First-principles data

We ran LAK on r2SCAN geometries on an O atom (bonded to 4 Zn; 3.62 Å from the defect) at interstitial H (charge -1; as a hydroxyl; nearest metals Zn at 2.4 Å, Zn at 2.4 Å, Zn at 2.6 Å, Zn at 2.7 Å and In at 2.7 Å) in In-Ga-Zn oxide (amorphous, 1:3:6 metal atomic ratio) (remark: such values missed their lab check; a learned potential made the glass; it may ionize in a larger cell; metals trap two of the electrons, and in HSE06 such forms are almost never as stable as charge +1; the sign means little, as η is near 1) and found that its quadrupole coupling C_Q of ¹⁷O is 1.23 MHz. We ran r2SCAN+rVV10 on MoO2Cl2 adsorbed on a full inhibitor layer of benzenethiol (bound by PhSH → C6H5* + S* + ½ H2; 2.0 per nm²) on bare Mo(110) (1.54 nm² cell) (remark: not checked against measurements) and found that its molecular adsorption energy (negative if bound) is -2.18 eV. When an N atom (in C6H19N3Sb; bonded to H, 2 C and Sb) of reacted Sb(NMe2)3 (turned into C6H19N3Sb (with H from the slab, on O)) on SiO2(101) (α-cristobalite, single SiOH: 4.9 nm⁻²) (coverage 0.61 × 10¹⁴ cm⁻²) is calculated with PBEsol ΔSCF on r2SCAN+rVV10 geometries (remark: its lab check passed, but had no case like this; other products may be lower; less sure, as electrons probably drifted into a level that the hole pulls down), the core-level N 1s binding energy (from the vacuum level of the adsorbate-free surface, calibrated to one measured line) is 405.89 eV. We ran HSE06-D3(BJ)//r2SCAN+rVV10 on an inhibitor layer of 1,2-ethanedithiol (bound by ethanedithiol + NH2* → C2H5S2* + NH3) on amorphous Si3N4 with 4.3 NH2 and 4.3 NH per nm² (1.16 nm² cell) (remark: r2SCAN+rVV10 missed its lab check on layers' densities and losses; one patch of a glass that a learned potential made; the slab has a lower form; this layer may not form) and found that its reaction energy per added molecule (from 0 to 0.9 per nm²) is -0.73 eV, its reaction energy per added molecule (from 0.9 to 1.7 per nm²) is -0.50 eV, its reaction energy per added molecule (from 1.7 to 2.6 per nm²) is -0.56 eV, its reaction energy per added molecule (from 2.6 to 3.4 per nm²) is -0.14 eV and its reaction energy per added molecule (from 3.4 to 4.3 per nm²) is 0.11 eV. When an O atom (bonded to 1 Ga and 3 Zn; 3.61 Å from the defect) at interstitial H (charge +1; as a hydroxyl; nearest metals In at 2.5 Å, Zn at 2.5 Å, Zn at 2.5 Å, Zn at 2.7 Å and In at 2.8 Å) in amorphous In-Ga-Zn oxide (In:Ga:Zn = 1:1:4) is calculated with r²SCAN (remark: such values missed their lab check; a learned potential made the glass; includes a lasting rearrangement of the glass), the quadrupole coupling C_Q of ¹⁷O is -4.39 MHz and the field-gradient asymmetry η is 0.54. When a hafnium-site vacancy (VHf) in o-hafnium oxide in Pca21 (charge -1, spin 1/2, about C1 symmetry, nucleus: Hf with 7 O at 2.08 to 2.29 Å, 2.97 Å from the atom with the most spin) is calculated with DD-PBE0 on HSE06 geometries (remark: the state is in doubt; the electron may be partly the host's own; the isotropic part lacks core polarization), the isotropic ¹⁷⁷Hf hyperfine coupling a is 26.6 MHz and the axial ¹⁷⁷Hf hyperfine coupling b (A∥ = a + 2b) is 3.92 MHz. When an O atom (neighbours Ga at 1.86 Å (which has 4 O), Zn at 2.09 Å (4 O), In at 2.13 Å (5 O), In at 2.39 Å (6 O)) in In-Ga-Zn oxide (amorphous, 1:3:2 metal atomic ratio) (non-defective cell, melt-quench realization 2, spectrum broadened by 1 eV, photon energies calibrated using the experimental ZnO peak) is calculated with LAK with a full core hole on r2SCAN geometries (remark: such values missed their lab check; a learned potential made the glass), the onset of the O K-edge absorption (where the cross-section reaches 0.25 Mb) is 532.18 eV, the centroid of the O K-edge absorption (over 528 to 548 eV) is 538.40 eV, the peak energy of the O K-edge absorption (1st of 2 peaks) is 534.2 eV and the peak energy of the O K-edge absorption (2nd of 2 peaks) is 536.1 eV. We ran ωB97X-D3(BJ) on gaseous RuO4 (name: ruthenium tetroxide) and found that its Ru-O distance (center to ligand) is 1.656 Å and its O-Ru-O angle is 109 degrees. When the ring species cyclo[CH(SiCl3)CHCHCHCH] adsorbed on Si-terminated PtSi(011), axes ordered b < a < c is calculated with RPBE//rev-vdW-DF2 (remark: the same calculation in rev-vdW-DF2 missed its lab check), the adsorption energy (negative if bound) is -0.94 eV and the formation energy (against HCl(g), SiH4(g), CH4(g) and H2(g)) is 3.58 eV. When Si2H6* → SiH3SiH2* + H* on the Si-terminated tetragonal WSi2(112) surface is calculated with harmonic transition-state theory on RPBE//rev-vdW-DF2 (remark: the reactant is unbound in this method, so this means little), the log10 of the forward rate constant in s⁻¹ (200 °C) is 8.4, the log10 of the forward rate constant in s⁻¹ (300 °C) is 9.0 and the log10 of the forward rate constant in s⁻¹ (400 °C) is 9.4. We ran dielectric-dependent r2SCAN hybrid on r2SCAN geometries on Sn on Si's site at the 90° Shockley partial in Si in Fd-3m (Burgers vector 1/6⟨112⟩, line along ⟨110⟩, glide plane (111), core structure: glide set, with the single-period reconstruction, one defect per 15.4 Å of line) (remark: the same calculation in r2SCAN missed its lab check) and found that its binding energy to the dislocation (positive if they attract, charge 0) is 0.49 eV. When intermediate 2 of Si(NH2)(OH)2-NHSiH3 + H2O (Si–N scission, H3PO4-assisted, aqueous, silicon nitride cluster model) (3 further explicit waters, etchant at 1 mol/L, associative path; at this point: adduct) is calculated with ωB97M-V/SMD//B3LYP-D4, the Si-N Wiberg bond order (bond to the leaving group) is 0.69, the intrinsic atomic orbital charge on the central Si is 1.81 e and the intrinsic atomic orbital charge on the leaving N is -1.16 e. We ran r2SCAN+rVV10 on NH3 adsorbed on a full inhibitor layer of (dimethylamino)trimethylsilane (bound by SiMe3(NMe2) → SiC5H14N* + ½ H2; 2.0 per nm²) on clean (110) surface of tungsten (1.48 nm² periodic slab model) (remark: includes a rearrangement of the surface) and found that its shortest distance from the molecule's N to the surface's W is 2.29 Å and its net Bader charge of the adsorbed molecule is 0.03 e. When an O atom (bonded to 1 In, 1 Ga and 1 Zn at 1.83 to 2.06 Å) in InGaZnO4 in a low-density amorphous state at 4.75 g/cm³ (pristine structure from quench run 7) is calculated with r²SCAN (remark: such values missed their lab check; a learned potential made the glass; the sign means little, as η is near 1), the quadrupole coupling C_Q of ¹⁷O is 5.40 MHz and the field-gradient asymmetry η is 0.94. We ran RPBE//rev-vdW-DF2 on IrO(CH2CHCH2) adsorbed on the Ir(111) surface (remark: the same calculation in rev-vdW-DF2 missed its lab check) and found that its formation energy (against Ir(s), CH4(g), H2O(g) and H2(g)) is 4.73 eV. We ran PBEsol on rescaled r2SCAN geometries on a free-standing 0.75 nm thick (110) film of CoSi2 in Fm-3m (4 atomic layers, with 5 Cl atoms/nm² adsorbed in an ordered layer on the top face, 300 K, current along [001]) (remark: not checked against measurements) and found that its ballistic conductance per width (Fermi level shifted by -0.2 eV) is 4.08 G₀/nm, its ballistic conductance per width (Fermi level shifted by -0.1 eV) is 4.00 G₀/nm, its ballistic conductance per width (Fermi level shifted by +0.1 eV) is 3.25 G₀/nm and its ballistic conductance per width (Fermi level shifted by +0.2 eV) is 3.31 G₀/nm. We ran r2SCAN+rVV10 on wurtzite AlN with Ca on 16.7% of the cation sites and Zr on 16.7% of the cation sites ((0001) film at +3% biaxial strain, one quasi-random Al32Ca8Zr8N48 cell, single domain) (remark: not checked against measurements) and found that its piezoelectric constant e33 is 2.55 C/m², its piezoelectric constant e31 is -0.46 C/m², its piezoelectric constant e15 is -0.12 C/m² and its piezoelectric constant e31,f of a clamped film is -2.03 C/m². We ran B3LYP-D4/C-PCM on the first intermediate in the aqueous cleavage of the Si-O bond of Si(OH)F2-OH by H3PO4 (3 further explicit waters, etchant at 1 mol/L, associative path; at this point: adduct) and found that its Si-O distance (bond to the leaving group) is 1.670 Å. We ran ωB97X-D3(BJ) on gaseous MoCl(CO)5⁻ (singlet, anion of: pentacarbonylchloromolybdenum) and found that its zero-point energy is 1.148 eV. When gaseous PbMe2 (name: dimethyllead) is calculated with ωB97M-V//ωB97X-D3(BJ) (remark: not checked against measurements), the vertical ionization energy is 7.99 eV, the adiabatic ionization energy is 7.69 eV, the vertical electron affinity is 0.54 eV, the adiabatic electron affinity is 0.63 eV and the anion vertical detachment energy is 0.66 eV. We ran vdW-DF2 on benzene adsorbed on TiN(111), with a full layer of O in the places of the next N (molecular adsorption, coverage 1.08 nm⁻²) (remark: not checked against measurements; an idealized termination) and found that its adsorption energy (negative if bound) is -0.45 eV. We ran r²SCAN on an extra H atom in amorphous Ti37Al27C36 (in one cell, at the most stable site, with nearby atoms Ti 1.83, Ti 1.94, Ti 1.99 Å away, without zero-point energy) (remark: not checked against measurements; a learned potential made the glass) and found that its solution energy at the most stable site (per atom, from H2 gas) is -0.62 eV. When F on O's site in amorphous In-Zn oxide (In:Zn = 1:1) (at an O site originally bonded to In at 2.08 Å, In at 2.12 Å, In at 2.15 Å) is calculated with HISS (remark: a learned potential made the glass; not checked against measurements; one site in one model; may include the glass's own relaxation), the transition level below conduction band (+1/-1) is -0.31 eV. When the NH2⁻ + TiF3 fragmentation channel in DEA to gaseous TiF3(NH2) is calculated with B2GP-PLYP-D3(BJ)//ωB97X-D3(BJ) (remark: not checked against measurements), the thermochemical threshold energy at 0 K is 2.91 eV.